pyrophanite (MnTiO3) | Boltzmann equation in r2SCAN+U | off-diagonal share of the phonon thermal conductivity at 300 K (Hubbard-corrected r2SCAN) 6.02 % | average frequency-normalised phonon broadening at 300 K at the r2SCAN+U level 2.5 %